First-principles data

At the r2SCAN+rVV10 level, a C atom (bonded to F and 2 C, and to Ta of the surface) of intact adsorbed hexafluorobutadiene on clean, distorted cubic TaN(100) surface (at a coverage of 0.65/nm²) (remark: the thin slab distorts; the surface is metastable, as it has a lower form; at best metastable, as a reacted form is lower) shows a bond length C-F of 1.35 Å, a shortest bond length C-C of 1.37 Å, a longest bond length C-C of 1.53 Å, a bond length C-Ta (to the surface) of 2.78 Å and a height above the adsorbate-free surface's top heavy atom of 1.9 Å.